| Formula | Space group | Functional | Remark | Magnetic moment [μ_B/atom] |
|---|---|---|---|---|
| tetragonal ordered CdTe0.8S0.2 | I-4 | r²SCAN+rVV10 | - | 0.00 |
| Zn15IrO12S4 | Cm | DFT (r2SCAN) | the magnetic order is undecided | 0.03 |